Simulation summary

Within a learned potential, harmonic, on a structure that the potential relaxed and DFT didn't, Na2AgIn3 [Pmm2] is found to have a lowest Γ-point optical phonon frequency from a machine-learned potential (negative if imaginary) of 32 cm^-1, a highest Γ-point phonon frequency without LO-TO splitting (machine-learning potential) of 184 cm^-1, a lowest cell-doubling zone-boundary phonon frequency (MLIP, imaginary modes shown as negative) of -22 cm^-1, a frequency of the most unstable phonon mode with a machine-learned interatomic potential (negative, or 0 if all modes are stable) of -22 cm^-1 and a maximum phonon frequency (machine-learning potential) of 201 cm^-1.
Within r²SCAN, Zr2CuSi2 [C2/m] is found to have a bulk modulus B of 153 GPa.
Within GGA-PBEsol, the (10-14) surface of HfNi6Si4 [R-3m] (no spin) is found to have a γ_surf of 2.18 J/m2.
Within r²SCAN, CuGa5O8 (311) [F-43m] is found to have a γ_surf of 0.99 J/m2.